We ran PBEsol on r²SCAN geometries on vacancy-mediated W diffusion in CTi (Fm-3m, No. 225) (replacing titanium, with a titanium-site vacancy as its partner) (remark: the same calculation in r2SCAN missed its lab check; a lower, disordered structure isn't counted; a lower path may be missing) and found that its activation energy of diffusion at a fixed vacancy concentration is 5.79 eV. We ran DFT (r2SCAN) on Ge-substituted 4H-SiC (P63mc, dopant concentration 7.6×10²⁰ cm⁻³, 1.56% of Si positions) (dopants: neutral and periodic, site: hexagonal, neighbors: 4 C, lattice: undoped r2SCAN, site symmetry: 3m, SOC: off) (remark: not checked against measurements; another form is close in energy, and other methods may prefer it) and found that its theoretical gap between the doped cell's filled and empty bands (at the sampled k-points) is 2.604 eV. When the reaction O-[C6H11]* + HfCl4 → O-HfCl3* + [C6H11]Cl at a full inhibitor layer of 3-hexyne (bound by hexyne + H* → C6H11*; 2.7 per nm²), less one molecule per cell, on amorphous MoO3 with 4.1 OH per nm² (a model of molybdenum's native oxide) (1.46 nm² cell, gas at 10 Pa) is calculated with transition-state theory on HSE06-D3(BJ)//r²SCAN+rVV10 (remark: not checked against measurements; a structure isn't fully relaxed; from a constrained structure, not a true saddle; one patch of a glass that a learned potential made; with estimated vibrations), the log10 of the rate constant of the reaction from the adsorbed state in s⁻¹ (250 °C) is -8.5. When a surface Co atom (bonded to 9 Co, and to 2 F of the adsorbate; 0.1 Å above the adsorbate-free surface's top heavy atom) beside reacted ClF3 (split into Cl (on Co) and 3 × F (on Co)) on bare Co(0001) (coverage 1.19 per nm²) is calculated with PBEsol ΔSCF on r²SCAN+rVV10 geometries (remark: its lab check passed, but had no case like this; its calibration, in a metal, may not carry over; other products may be lower; about the mean of a spin-split line), the core-level Co 2p3/2 binding energy (from the Fermi level, calibrated to one measured line) is 778.20 eV. When Pt5SiTl (P4/mmm, No. 123) (r2SCAN-relaxed structure) is calculated with r²SCAN with spin–orbit coupling, the mean Fermi velocity is 5.33 ×10⁵ m/s. We ran r²SCAN-D4//ωB97X-D3(BJ) on the gas-phase ion-pair formation e⁻ + Ir(thd) → Ir⁻ + thd⁺ (rearranged) + e⁻ (thd: 2,2,6,6-tetramethyl-3,5-heptanedionato) (remark: not checked against measurements) and found that its thermochemical threshold energy at 0 K is 8.01 eV. When O-site N in C-type O3Y2 (charge +3, spin 1, about C1 symmetry, nucleus: O with 4 Y at 2.28 to 2.31 Å, 2.88 Å from the atom with the most spin) is calculated with hybrid DFT (HSE06) (remark: this charge is never the stable one), the net p spin on the atom (in its PAW sphere) is 0.027 electrons. When the reaction Mg* + 2 Cl* + 2 Hacac(g) → Mg vacancy + Mg(acac)2(g) + 2 HCl(g) at a top Mg atom (originally bonded to 5 Cl) on MgCl2(10-14) (1.56 nm² cell) is calculated with HSE06-D3(BJ)//r²SCAN+rVV10 (remark: r2SCAN+rVV10 missed its lab check on which materials etch), the overall reaction energy per atom removed is 2.37 eV. We ran CCSD(T)//ωB97X-D3(BJ) on gaseous IrBr4 (name: iridium tetrabromide) (remark: not checked against measurements) and found that its anion vertical detachment energy is 4.57 eV. We ran hybrid DFT (HSE06) on a Si dangling bond (backed by three Si, a centre of the Pb family) near the interface of HfO2/SiO2/Si(110) (0.9 Å below the upper SiO2/Si(110) interface (interface 1), in the Si) (remark: one site in one model) and found that its net spin moment (charge state -1) is 0.00 μB, its length of the Si atom's shortest bond, to Si (charge state -1) is 2.307 Å and its intrinsic atomic orbital (IAO) charge of the Si atom (charge state -1) is -0.36 e. We ran rev-vdW-DF2 on CH3CCHC* → CH2CCHC* + H* on Rh(111) and found that its C-H distance in the transition state (breaking bond) is 1.52 Å, its magnitude of the transition state's imaginary frequency (rigid slab) is 846 cm-1, its net Bader charge on the adsorbate in the transition state is -0.44 e and its zero-point correction to the forward barrier is -0.13 eV. When a Cu interstitial in Mo2N (I41/amd, No. 141) is calculated with DFT (r2SCAN), the Bader charge of Cu is -0.61 e, the magnetic moment of Cu is 0.0 μB, the relaxation volume is 13.4 Å³, the shortest Cu-Mo distance is 2.30 Å and the shortest Cu-N distance is 2.87 Å. We ran rev-vdW-DF2 on CH2CHCH2 adsorbed on Ir(211) (simulation cell of 1.09 nm² in the surface plane) (remark: a forced packing, past saturation) and found that its mean formation energy per adsorbate (6.4 per nm², against CH4(g) and H2(g)) is 2.44 eV and its mean formation energy per adsorbate (7.3 per nm², against CH4(g) and H2(g)) is 2.85 eV. When polar orthorhombic (Pca21) ZrO2 with Sc on 6.25% of the cation sites and Ta on 6.25% of the cation sites (stress-free, one quasi-random Zr28Sc2Ta2O64 cell) is calculated with r²SCAN+rVV10 (remark: not checked against measurements), the Hill bulk modulus is 208 GPa and the Hill shear modulus is 109 GPa. When the gas-phase dissociative ionization e⁻ + pyrimidine → C4H3N2⁺ (SMILES [c]1cncnc1) + H + 2 e⁻ is calculated with r²SCAN-D4//ωB97X-D3(BJ), the thermochemical threshold energy at 0 K is 13.50 eV. When amorphous In-Ga-Zn oxide (In:Ga:Zn = 4:1:1) (defect-free) is calculated with DFT (r2SCAN) (remark: such values missed their lab check, which had only other elements; a learned potential made the glass), the mean size of the quadrupole coupling C_Q of ¹¹⁵In (mean over 4 quenched samples) is 198 MHz, the mean size of the quadrupole coupling C_Q of ¹¹⁵In (lowest of 4 quenched samples) is 195 MHz, the mean size of the quadrupole coupling C_Q of ¹¹⁵In (highest of 4 quenched samples) is 208 MHz and the scatter (1σ) of the mean size of the quadrupole coupling C_Q of ¹¹⁵In (over 4 quenched samples) is 6 MHz. When interstitial H (charge 0; as H on metal; nearest metals Zn at 1.7 Å, Ga at 1.9 Å, In at 2.9 Å, Ga at 3.1 Å and In at 3.1 Å) in a-In–Ga–Zn–O with cation ratio In:Ga:Zn = 2:2:1 is calculated with HSE06 on r²SCAN geometries (remark: not checked against measurements; a learned potential made the glass; the structure isn't a minimum in HSE06; this form is never the stable one in HSE06), the standard deviation of the whole ESR pattern from In, Ga and H hyperfine splittings is 15.6 mT, the standard deviation of the whole ESR pattern from In, Ga and H hyperfine splittings (without the nucleus that adds most) is 7.7 mT and the participation ratio of the spin (as a share of a cell of about 170 atoms) is 0.044. We ran DFT (r2SCAN) on CsCl-type CaCd (r2SCAN-relaxed structure) and found that its ballistic conductance per area (across the (001) plane) is 0.608 ×10¹⁵ S/m², its ballistic conductance per area (across the (110) plane) is 0.723 ×10¹⁵ S/m² and its ballistic conductance per area (across the (111) plane) is 0.781 ×10¹⁵ S/m². When the gas-phase dissociative electron attachment e⁻ + BCl2(NCO) → BCl2 + NCO⁻ is calculated with PBE0-D3(BJ)//ωB97X-D3(BJ) (remark: not checked against measurements), the thermochemical threshold energy at 0 K is 2.21 eV. We ran CCSD(T)//PBE0-D3(BJ) on the gas-phase reaction RhCp(CO)(PEt3) → RhCp(PEt3) + CO (remark: not checked against measurements; a ground state's spin is unsure) and found that its bond dissociation enthalpy at 298 K is 241.4 kJ/mol. When gaseous HC3N⁺ (doublet, cation of: cyanoacetylene) is calculated with ωB97X-D3(BJ), the highest Hirshfeld spin population on one C atom that bears no H is 0.19 and the Hirshfeld spin population on the N atom is 0.39. When single Cr atom on suspended graphene with a hexavacancy (one C6 ring missing) whose 6 rim atoms are each saturated with one F is calculated with RPBE on r²SCAN+rVV10 geometries (remark: not checked against measurements; a trap on the path costs more to leave), the barrier to pass through the sheet from where it lands is 0.55 eV. When an O atom (bonded to 1 In and 3 Zn; to 1 In and 2 Zn without the defect; 3.32 Å from the defect) at an O vacancy (charge 0; the missing O was bonded to 2 In and 1 Ga; nearest metals In at 1.0 Å, In at 2.2 Å, Ga at 2.9 Å, Ga at 3.4 Å and Zn at 3.7 Å) in amorphous InGaZnO4 (cooled at 270 K/ps) is calculated with DFT (r2SCAN) (remark: not checked against measurements; a learned potential made the glass; the structure isn't a minimum in HSE06; with the core hole its sign may differ), the initial-state O 1s binding-energy shift (relative to its element's mean in the defect-free film) is -0.33 eV and the initial-state O 1s binding-energy shift (relative to the same atom without the defect) is 0.46 eV. We ran r²SCAN + Landauer transport on interstitial C at the asymmetric 31° grain boundary (-5 -3 4)/(-3 2 1) in θ-CuAl2 (site ranked 86 of 95 from the most stable by a learned potential, 0.91 solute atoms per nm²) (remark: this method missed its lab check on pure metals' clean boundaries) and found that its specific resistance added to the clean boundary's is 0.085 fΩ m², its specific resistance is 1.08 fΩ m², its mean electron reflection probability (incident from the (-5 -3 4) grain) is 51.4 %, its mean electron reflection probability (incident from the (-3 2 1) grain) is 49.9 % and its Landauer conductance per area is 0.4673 ×10¹⁵ S/m².